DFT results

- molybdenum (Mo) [Im-3m], migration of the hydrogen interstitial, quantum tunnelling not included: r2SCAN + harmonic transition-state theory (remark: this method missed its lab check on activation energies) ratio of deuterium's diffusivity to hydrogen's (100 °C) 0.64, ratio of deuterium's diffusivity to hydrogen's (400 °C) 0.70, ratio of deuterium's diffusivity to hydrogen's (800 °C) 0.71